Calculations on Si₂Ge₃C (Imm2, no. 44) with DFT (r2SCAN) yield a ρ of 4.430 g/cm³, a nearest-neighbor distance averaged over all atoms of 2.141 angstrom, a cell length a of 3.681 angstrom, a lattice parameter b of 11.12 angstrom, a lattice constant c of 5.240 angstrom and a mean shortest distance from Si to any other atom of 2.355 angstrom.
With DFT (r2SCAN), we obtain for C4VMo7 (P3m1) a ρ of 8.687 g/cm³, a nearest-neighbor distance averaged over all atoms of 2.084 angstrom, a cell length a of 6.071 angstrom, a lattice constant c of 4.615 angstrom, an average distance between V and its 3 nearest neighbours of 2.034 angstrom and an average distance between Mo and its 3 nearest neighbours of 2.110 angstrom.
Calculations on Ta₃Ru₂In₃ (P6̄2m, no. 189) with DFT (r2SCAN) yield a ρ of 12.47 g/cm³, a nearest-neighbor distance averaged over all atoms of 2.779 angstrom, a cell length a of 7.415 angstrom, a lattice constant c of 3.048 angstrom and a mean Ta-site bond distance (CN = 12) of 2.933 angstrom.
Calculations on barium aluminum tantalate (Ba₂AlTaO₆) (Fm3̄m, no. 225) with hybrid DFT (HSE06) yield a ρ of 7.630 g/cm³, a nearest-neighbor distance averaged over all atoms of 2.146 angstrom, a cell length a of 7.957 angstrom and a mean Ta-site bond distance (CN = 6) of 2.003 angstrom.
Calculations on Li2MgPbSe3S (P1) with DFT (r2SCAN) yield a ρ of 4.179 g/cm³, a nearest-neighbor distance averaged over all atoms of 2.487 angstrom, a cell length a of 5.906 angstrom, a lattice parameter b of 5.959 angstrom, a lattice constant c of 7.152 angstrom and a mean Pb-site bond distance (CN = 4) of 2.612 angstrom.
With DFT (r2SCAN), we obtain for Ru₆ZnSi (P4/mmm, no. 123) a ρ of 10.89 g/cm³, a nearest-neighbor distance averaged over all atoms of 2.615 angstrom, a cell length a of 3.699 angstrom, a lattice constant c of 7.796 angstrom and a mean radius of the first coordination shell around the ruthenium site of 2.776 angstrom.
Calculations on Au₉InSb₂ (P3̄m1, no. 164) with DFT (r2SCAN) yield a ρ of 15.37 g/cm³, a nearest-neighbor distance averaged over all atoms of 2.925 angstrom, a cell length a of 6.093 angstrom, a lattice constant c of 7.162 angstrom and a mean Au-site bond distance (CN = 12) of 3.006 angstrom.
Calculations on Rh2CuIn3 (Cmmm) with DFT (r2SCAN) yield a ρ of 10.27 g/cm³, a nearest-neighbor distance averaged over all atoms of 2.756 angstrom, a cell length a of 4.557 angstrom, a lattice parameter b of 13.87 angstrom, a lattice constant c of 3.143 angstrom and a mean In-site bond distance (CN = 8) of 2.782 angstrom.